Calculated properties

TiVPb2S8 (space group P-3m1) (on the lattice of TiVSn2S8) was studied in PBEsol+DMFT, where its calculated bandgap equals 0.0 eV.

Within r²SCAN+rVV10, SnSr3H2 (space group Cmcm, no. 63) is found to have a calculated bandgap of 0.4 eV.

SnHgPb2S4 (space group Pmm2, no. 25) was studied in WC, where its calculated bandgap equals 0.0 eV.

CH4 (space group I-43m, no. 217) (at 0.5 gigapascals) was studied in r2SCAN, where its calculated bandgap equals 8.6 eV.

Sn4Cu2NbZr (space group Cm, no. 8) (at 8 gigapascals) was studied in HSE06, where its calculated bandgap equals 0.0 eV.

Within PBEsol, Pd12NbZrSb2 (space group I4/mmm, no. 139) (uniaxially strained by +1.6% along [100]) is found to have a calculated bandgap of 0.0 eV.

TiMo2 (space group P63/mmc) (on the lattice of TiCr2) was studied in PBEsol, where its calculated bandgap equals 0.0 eV.

Ga6TeSe2S3 (space group P3m1) (+1.5% uniaxial strain along [1-100]) was studied in HSE12, where its calculated bandgap equals 1.0 eV.

CuSrS2 (space group Cmcm, no. 63) was studied in HSE06, where its calculated bandgap equals 0.0 eV.

Within vdW-DF-cx, MnPd9Au2 (space group P4/mmm) is found to have a calculated bandgap of 0.0 eV.

BiUTe (space group P4/nmm, no. 129) (+1% biaxial strain parallel to (001)) was studied in rVV10, where its calculated bandgap equals 0.0 eV.

Within HSE06, Ga3V2Ti (space group Cmmm, no. 65) is found to have a calculated bandgap of 0.0 eV.

When unstrained HgS (cinnabar (alpha), P3121) is measured, the band gap is 2.1 eV (direct). cinnabar (HgS) (space group P3221) (+1.5% biaxial strain in the (11-20) plane, other dimensions held) was studied in HSE06+D3 (remark: doubtful: two programs disagree under rev-vdW-DF2), where its calculated bandgap equals 2.7 eV.

AlB2N3 (space group C2/m, no. 12) (at 1 gigapascals) was studied in revTPSS, where its calculated bandgap equals 2.9 eV.

TiPbZnMgO6 (space group R3, no. 146) was studied in B1WC, where its calculated bandgap equals 3.1 eV.

Within LDA, B2SbAs (space group Cm) (Cm order with 50% unlike pairs) is found to have a calculated bandgap of 0.7 eV.